When an O atom (bonded to 3 Ga; 2.43 Å from the defect) at an O vacancy holding two H (charge 0; as two H on metals; the missing O was bonded to 2 Ga and 2 Zn; nearest metals Zn at 1.7 Å, Ga at 2.0 Å, Ga at 2.2 Å, Zn at 2.4 Å and Zn at 3.5 Å) in amorphous gallium zinc oxide with an atomic Ga:Zn ratio of 2:1 is calculated with LAK on r2SCAN geometries (remark: such values missed their lab check; a learned potential made the glass), the ¹⁷O quadrupole coupling C_Q (eQV_zz/h) is 5.32 MHz.
When an O atom (bonded to 1 Ga and 2 Zn; 2.62 Å from the defect) at an O vacancy holding one H (charge +1; as H on metal; the missing O was bonded to 1 Ga and 3 Zn; nearest metals Zn at 1.9 Å, Ga at 2.0 Å, Zn at 2.0 Å, Zn at 2.4 Å and Zn at 3.1 Å) in amorphous gallium zinc oxide with an atomic Ga:Zn ratio of 1:5 is calculated with LAK on r2SCAN geometries (remark: such values missed their lab check; a learned potential made the glass), the ¹⁷O quadrupole coupling C_Q (eQV_zz/h) is 4.85 MHz.
When an O atom (bonded to 4 In; 3.77 Å from the defect) at an O vacancy with one H 2.8 Å away (charge -1; as H on metal; the missing O was bonded to 2 In and 1 Zn; the metals nearest to the vacant site are In at 1.8 Å, Zn at 1.9 Å, In at 2.5 Å, Zn at 2.7 Å and In at 3.6 Å) in amorphous indium zinc oxide with an atomic In:Zn ratio of 5:1 is calculated with DFT-r2SCAN (remark: such values missed their lab check; a learned potential made the glass; it may ionize in a larger cell; metals trap two of the electrons, and in HSE06 such forms are almost never as stable as charge +1), the ¹⁷O quadrupole coupling C_Q (eQV_zz/h) is 2.30 MHz and the quadrupolar asymmetry is 0.86.
We ran LAK on r2SCAN geometries on an O atom (bonded to 3 In and 1 Ga at 1.90 to 2.32 Å) in amorphous indium gallium oxide with an atomic In:Ga ratio of 2:1 (defect-free, quenched sample 7) (remark: such values missed their lab check; a learned potential made the glass) and found that its ¹⁷O quadrupole coupling C_Q (eQV_zz/h) is -2.62 MHz.
When an O atom (bonded to 2 Ga and 1 Zn at 1.78 to 2.32 Å) in amorphous Ga-Zn oxide (Ga:Zn = 5:1) (defect-free, quenched sample 5) is calculated with LAK on r2SCAN geometries (remark: such values missed their lab check; a learned potential made the glass), the ¹⁷O quadrupole coupling C_Q (eQV_zz/h) is 4.95 MHz.
We ran LAK on r2SCAN geometries on an O atom (bonded to 1 In, 1 Ga and 1 Zn at 1.85 to 2.09 Å) in amorphous In-Ga-Zn oxide (In:Ga:Zn = 2:1:3) (defect-free, quenched sample 4) (remark: such values missed their lab check; a learned potential made the glass) and found that its ¹⁷O quadrupole coupling C_Q (eQV_zz/h) is -5.53 MHz.
When an O atom (bonded to 2 In and 1 Ga; 3.31 Å from the defect) at interstitial H (charge -1; as a hydroxyl; nearest metals Ga at 2.4 Å, Ga at 2.4 Å, Ga at 2.5 Å, Ga at 2.7 Å and In at 2.9 Å) in amorphous In-Ga oxide (In:Ga = 1:2) is calculated with HSE06 on r2SCAN geometries (remark: such values missed their lab check; a learned potential made the glass; metals trap two of the electrons, and in HSE06 such forms are almost never as stable as charge +1; includes a lasting rearrangement of the glass), the ¹⁷O quadrupole coupling C_Q (eQV_zz/h) is 5.07 MHz.
We ran HSE06 on r2SCAN geometries on an O atom (bonded to 1 In and 3 Zn; 3.00 Å from the defect) at an O vacancy holding two H (charge 0; as two H on metals; the missing O was bonded to 2 In and 2 Zn; nearest metals In at 2.0 Å, Zn at 2.1 Å, Zn at 2.2 Å, In at 2.9 Å and Ga at 3.1 Å) in a-InGaZnO (In:Ga:Zn = 1:1:4) (remark: such values missed their lab check; a learned potential made the glass) and found that its ¹⁷O quadrupole coupling C_Q (eQV_zz/h) is 2.00 MHz.